Computed values

molybdenum (Im-3m), F-N complex (off-center substitutional F at the Mo site, interstitial N), 108-site supercell, 2.51 Å apart, sharing no host neighbours, F beside 5 Mo, N beside 5 Mo / r²SCAN / excess relaxation volume of the pair over the two separated defects combined: -5.1 Å3 / largest displacement among the host lattice atoms: 0.24 angstrom / q_Bader(F): -0.79 e / minimum F-Mo distance: 2.13 angstrom / distance of the fluorine atom from its nominal lattice position: 1.14 angstrom / q_Bader(N): -1.37 e